amorphous Al2O3 surface with F at an areal density of 7.2 atoms/nm², surface Al atom (bonded to F and 3 O, and to Cl of the adsorbate; 3.5 Å below the adsorbate-free surface's top heavy atom) beside intact adsorbed TaCl5, areal coverage of 0.90 per square nanometer by r2SCAN on r2SCAN+rVV10 geometries (remark: one small patch, and a learned potential made the glass; the surface is metastable, as it has a lower form; a bond of the surface opens) -> ground-state QTAIM charge of Al 2.50 e, QTAIM charge of Al in the presence of the core hole, including the hole's charge 2.89 e
wurtzite AlN [P63mc], (H(i)–Ga(Al)) defect complex, charge state -1 by DFT-r2SCAN -> QTAIM charge of a single Al atom 3.0 Å away from the defect centre 2.42 e, QTAIM charge of a single N atom 3.0 Å away from the defect centre -2.23 e, QTAIM charge of a single Al atom 3.1 Å away from the defect centre 2.41 e, 2-atom average of the N net atomic charge (Bader) at 3.3 Å from the defect center -2.40 e, QTAIM charge of a single Al atom 3.8 Å away from the defect centre 2.41 e